compound  system  method  remark  shortest central atom–ligand distance d(Cr–P) [Å]  max. central atom-ligand distance d(Cr-P) [Å]  smallest angle subtended at chromium by two bonded phosphorus atoms [°]  largest ∠P–Cr–P [°]
gaseous Cr(PF3)3⁻  sextet, anion of: tris(trifluorophosphine)chromium  ωB97X-D3(BJ)  a ground state's spin is unsure  2.196  2.228  98  161